Computed values

We ran r2SCAN+rVV10 on a surface Mo atom (bonded to O and 10 Mo, and to S of the adsorbate; 1.1 Å below the adsorbate-free surface's top heavy atom) beside reacted EtSH (split into C2H5S (on Mo) and H (on Mo)) on O(2×1)/Mo(110) with threefold-hollow adsorption at θ_O = 0.5 (adsorbate coverage of 0.89 per nm²) (remark: other products may be lower) and found that its bond length Mo-O is 2.08 Å, its shortest bond length Mo-Mo is 2.65 Å, its longest bond length Mo-Mo is 3.18 Å and its bond length Mo-S (to the adsorbate) is 2.38 Å.
We ran transition-state theory on optB88-vdW//r2SCAN+rVV10 on tetraisopropoxohafnium adsorbed on a full inhibitor layer of butanethiol (bound by BuSH → C4H9* + S* + ½ H2; 2.7 per nm²) on clean W(110) surface (supercell area of 1.48 nm²) (remark: not checked against measurements; its electronic state is in doubt; with estimated vibrations) and found that its Arrhenius activation energy of molecular desorption (250 °C) is 1.22 eV, its log10 of the rate constant of molecular desorption in s⁻¹ (150 °C) is 5.3, its log10 of the rate constant of molecular desorption in s⁻¹ (250 °C) is 8.1 and its log10 of the rate constant of molecular desorption in s⁻¹ (350 °C) is 10.0.
We ran B2GP-PLYP-D3(BJ)//ωB97X-D3(BJ) on the gas-phase ion-pair formation e⁻ + IrCl3(NH2) → IrCl3⁻ + NH2⁺ + e⁻ (remark: not checked against measurements; spin-contaminated; a ground state's spin is unsure) and found that its thermochemical threshold energy at 0 K is 10.24 eV.
When interstitial Ru in rhombohedral Sb2Te3 (R-3m) is calculated with DD-RSH-CAM (remark: an unsure finite-size correction; a lower state may be missing; spin-orbit coupling matters here, and is left out; less sure for a partly filled d or f shell; a charge may not be stable; this method missed its lab check), the transition level above valence band (0/-2) is 0.17 eV and the transition level below conduction band (0/-2) is 0.11 eV.
When a substitutional lithium dopant in diamond-cubic germanium (-3 charge state, Li relaxes to an interstitial-like position next to the vacated site) is calculated with r2SCAN (remark: rough, as its electronic state depends on the k-points; rough, as an atom is too loosely held to be harmonic; sensitive to a small gap between the defect's levels), the on-site force constant of Li (softest direction) is 2.3 eV/Å², the on-site force constant of Li (intermediate direction) is 3.7 eV/Å² and the on-site force constant of Li (stiffest direction) is 3.8 eV/Å².
When theta-CuGa₂ (cell and coordinates from the r²SCAN meta-GGA) is calculated with r2SCAN + Boltzmann transport with a constant relaxation time (remark: this method missed its lab check on Hall coefficients for a constant mean free path; a component's sign depends on the scattering that is assumed), the ordinary weak-field Hall coefficient at 295 K (negative if electron-like) (field along a) is -0.528 ×10⁻¹⁰ m³/C, the ordinary weak-field Hall coefficient at 295 K (negative if electron-like) (field along c) is 0.158 ×10⁻¹⁰ m³/C and the ordinary weak-field Hall coefficient at 295 K (negative if electron-like) (averaged over directions) is -0.299 ×10⁻¹⁰ m³/C.
When an N atom (bonded to H and 2 C, and to Si of the surface) of intact adsorbed HNEt2 on bare Si(100), with buckled dimers (p(2×2)) (coverage 0.85 per nm²) is calculated with r2SCAN on r2SCAN+rVV10 geometries, the Bader charge of N (ground state) is -1.34 e, the Bader charge of N (with the core hole, counting its charge) is -1.30 e and the adsorbate's gain of Bader electrons with the core hole (which overstates the charge transfer) is 0.22.
We ran r2SCAN on Cl replacing O in the Pt(111)/m-HfO₂(010)/Pt(111) MIM stack (mixed Hf/Pt site (2 Hf, 1 Pt), 2.1 Å from the electrode's outermost plane at interface 1, 9.4×10¹³ cm⁻²) (remark: one site in one model; only its sign was checked against measurements) and found that its shift of the electron barrier (positive if the effective work function rises) is -0.24 eV.
When an additional lanthanum atom in the amorphous Al₂SiO₅ matrix (average of the lowest-energy sites of the cells) is calculated with r2SCAN (remark: not checked against measurements; a learned potential made the glass; a charge between them is left out, as it didn't stay on the guest), the transition level above valence band (+3/+1) is 3.20 eV.
When a silicon atom occupying a gallium lattice site adjacent to a nitrogen atom occupying an oxygen lattice site in IGZO (InGaZnO₄) (P2/m, monoclinic) (ordered-cation model, ground-state structure for each q) is calculated with r2SCAN (remark: the supercell may bias an open shell's anisotropy; not checked against measurements), the slope of the formation energy with tensile biaxial strain in the (001) plane (charge +1, Fermi level at the valence band top) is 146 meV/% and the slope of the formation energy with tensile strain under uniaxial stress along [100] (charge +1, Fermi level at the valence band top) is 30 meV/%.
We ran ωB97X-D3(BJ) on gaseous TiCl3(SMe)⁺ (doublet, cation of: trichloro(methanethiolato)titanium) and found that its Hirshfeld charge on the Ti atom is 0.49 e, its Hirshfeld charge on each Cl atom is -0.01 e, its Hirshfeld charge on the methanethiolato ligand is 0.52 e, its Hirshfeld spin population on the Ti atom is 0.01, its Hirshfeld spin population on each Cl atom is 0.03 and its Hirshfeld spin population on the methanethiolato ligand is 0.94.
When the gas-phase reaction Mo(NtBu)2H2 → Mo(NtBu)2H + H is calculated with a collision-limit estimate on PBE0-D3(BJ) (remark: not checked against measurements), the log10 of an upper bound on the high-pressure rate constant in s⁻¹ (200 °C) is -15.2, the log10 of an upper bound on the high-pressure rate constant in s⁻¹ (300 °C) is -9.6 and the log10 of an upper bound on the high-pressure rate constant in s⁻¹ (400 °C) is -5.6.
When Si-site S at the symmetric tilt grain boundary with (114) boundary plane and [1-10] tilt axis in C11b WSi₂ (solute replacing Si at 0.2 Å from the GB plane, coverage of 1 atom per 0.82 nm²) is calculated with r2SCAN (remark: not checked against measurements), the segregation energy from a substitutional site in bulk WSi2 (negative if bound) is -1.52 eV.
We ran RPBE//r2SCAN+rVV10 on the etch step (*Si)2(*SiCl)GeCl + H(g) → (*Si)2GeHCl + *SiCl• (H• breaking the Ge-Si dimer bond, from the Ge side) on Si0.5Ge0.5(100)-(2×1), with one Cl on each dimer atom (at a site where one Ge atom starts bonded to Cl at 2.16, Si at 2.40, Si at 2.41, Si at 2.46 Å, 1.22 nm² cell) (remark: not checked against measurements; one random arrangement of the alloy) and found that its reaction energy (from the separated reactants to the product, at the best site found) is -0.84 eV.
We ran a collision-limit estimate on CCSD(T)//PBE0-D3(BJ) with Lindemann falloff on the gas-phase reaction AlH(CH3)Cl → Al(CH3)Cl + H (remark: not checked against measurements) and found that its log10 of an upper bound on the rate constant in s⁻¹ (300 °C, in 100 Pa of N2) is -16.0.
We ran PW6B95-D3(BJ)//ωB97X-D3(BJ) on the reactant complex of the gas-phase reaction MoCl5 + SiH3NHSiH3 → Mo(N(SiH3)2)Cl4 + HCl (doublet; second reactant: a molecular model of an imide bridge; surface modeled: silicon nitride) (remark: not checked against measurements) and found that its enthalpy at 298 K relative to the separated reactants is -67.8 kJ/mol.
We ran r2SCAN on r2SCAN+rVV10 geometries on the reaction Si-CH3 + H2O → Si-OH + CH4 of one molecule with one Si-CH3 bond in p-OSG (SiCOH) with 2 CH3 per 3 Si (cell composition Si₂₇C₁₈O₄₅H₅₄) (for one representative 1.84 Å Si–C bond, attacked Si coordinated by 3 O and 1 C, leaving C by 3 H and 1 Si, at 110°, 111° and 111° to the breaking bond) (remark: barely checked against measurements; the glass is a bond-switching model; probably about 0.2 eV too low, to judge by coupled cluster on molecules) and found that its transition-state energy (relative to the free gas and the empty glass) is 1.93 eV and its activation barrier (from the molecule's lowest state beside the bond) is 2.28 eV.
When an isolated neutral P–As atom pair (most stable electronic state found, plus sign indicates excess positive charge on the As side) is calculated with scalar-relativistic r2SCAN, the dipole moment (1.8 Å apart) is 0.35 D and the dipole moment (2 Å apart) is 0.47 D.
When SiH₂Cl₂ on a GaN(0001) slab with OH on three out of four top Ga atoms and H₂O on the others (adsorbed as the whole molecule, 0.95 per square nanometre) is calculated with RPBE-D3//r2SCAN+rVV10 (remark: not checked against measurements; the slab has an unscreened polarization field; the surface is metastable, as it has a lower form; at best metastable, as a reacted form is lower in r2SCAN+rVV10; a bond of the surface opens), the adsorption energy (negative if bound) is -0.25 eV.
When the reaction Al-O + HCl → Al-Cl + H-O of one molecule with one Al-O bond in Al₂O₃ in the amorphous state (one site selected for a low-lying product, d(Al–O) = 1.76 Å, ∠Al–O–Al = 97° and 128° involving this bond, attacked Al with 4 O neighbors, leaving O with 3 Al) is calculated with rev-vdW-DF2 on r2SCAN+rVV10 geometries (remark: the same calculation in r2SCAN+rVV10 missed its lab check on reaction energies; a learned potential made the glass; other bonds change too; the search is unsure in glasses with a metal; the molecule splits at another bond first; the attacked bond doesn't fully break), the reaction energy (from the free gas and the empty glass, negative if favourable) is -0.31 eV.
When La₅Ni₆In₁₁ (Cmmm, orthorhombic) (r²SCAN meta-GGA geometry, axes labelled b, a, c from longest to shortest) is calculated with LAK + Boltzmann transport with a constant mean free path (remark: the same calculation in r2SCAN missed its lab check; so anisotropic that a polycrystal's value can lie far from the mean), the ordinary weak-field Hall coefficient at 295 K (negative if electron-like) (field along a) is -3.98 ×10⁻¹⁰ m³/C, the ordinary weak-field Hall coefficient at 295 K (negative if electron-like) (field along b) is 15.9 ×10⁻¹⁰ m³/C, the ordinary weak-field Hall coefficient at 295 K (negative if electron-like) (field along c) is -16.5 ×10⁻¹⁰ m³/C and the ordinary weak-field Hall coefficient at 295 K (negative if electron-like) (averaged over directions) is -1.53 ×10⁻¹⁰ m³/C.
We ran r2SCAN + harmonic transition-state theory on O vacancy near the amorphous Al₂O₃/amorphous SiO₂ interface (1.2 Å into the amorphous Al2O3 from interface 1, total charge +2, reaction: H in the O vacancy + H on a nearby anion → the vacancy + H2) (remark: one path at one site in one model; an end point may not be fully relaxed; more than one step, with one saddle converged; only H's modes are counted, with one too many at the saddle; no tunnelling; not checked against measurements) and found that its kinetic isotope effect on the reverse rate, hydrogen over deuterium (at 125 °C) is 1.1 and its kinetic isotope effect on the reverse rate, hydrogen over deuterium (at 400 °C) is 1.1.
We ran scalar-relativistic PBE0 on an isolated neutral Sn–I atom pair (lowest-energy state found, with respect to the isolated atoms) (remark: not checked against measurements) and found that its interaction energy (0.8 Å apart) is 760.2 eV, its interaction energy (0.9 Å apart) is 484.5 eV, its interaction energy (1 Å apart) is 308.1 eV, its interaction energy (1.1 Å apart) is 198.4 eV, its interaction energy (1.2 Å apart) is 130.3 eV and its interaction energy (1.3 Å apart) is 87.12 eV.
When vacancy-compensated Gd-doped Pca2₁ ZrO₂, Gd on 6.25% of cation sites and vacancies on 1.56% of O sites (+2% biaxial strain relative to the polar phase's (111) plane, lowest-energy orientation for this phase, one Zr₃₀Gd₂O₆₃ SQS cell) is calculated with r2SCAN+rVV10, the volume per cation site is 35.17 Å³ and the mean in-plane stress (positive if tensile) is 6.2 GPa.